Computed values

According to MACE-MPA-0 (machine-learned potential), RuTa$_2$W$_2$ (I4/mmm, #139) has an enthalpy of formation of -0.22 eV per atom.
At the r2SCAN+D3(BJ) level, Pt4S3Se5 (P3m1) (+3% biaxial strain in the (0001) plane, other dimensions held) shows a strain-induced change in total energy of 26.48 meV per atom and an avg. in-plane stress (+ = tension) of 6.638 GPa.
According to SevenNet-0 (machine-learned potential), AgPd$_3$Zr$_2$ (P4mm, #99) has a maximum phonon frequency at Γ (simulation cell) of 182.8 cm-1.
According to PET-OMat-S (machine-learned potential), Fe$_2$NiTa (P4/mmm, #123) (under 2.5 GPa pressure) (remark: without LO-TO splitting) has a highest Γ-point phonon frequency of 271 cm-1.
At the r2SCAN+D3(BJ) level, BaPdO3 (C2/m) (remark: doubtful: it includes the strain energy of another functional's geometry) shows an enthalpy of formation of -1.68 eV per atom.
According to DFT-PBEsol, Ba$_5$P$_4$ (Cmce, #64) (-1.5% (001) biaxial strain) (remark: without LO-TO splitting) has a highest Γ-point phonon frequency of 373 cm-1.
According to DFT (r2SCAN), Zn3SSe2 (Cmc21) has a calculated minimum vertical band gap of 2.189 eV.
According to MACE-MPA-0 (machine-learned potential), CoI$_6$Na$_2$Sn (R3, #146) has an arithmetic mean of the Voigt and Reuss shear moduli of 7.03 GPa, a Young's modulus (Voigt–Reuss–Hill average) of 18.68 GPa, a single-crystal elastic constant C11 of 29.44 GPa, a single-crystal elastic constant C12 of 13.68 GPa, a single-crystal elastic constant C13 of 13.07 GPa and a single-crystal elastic constant C33 of 25.34 GPa.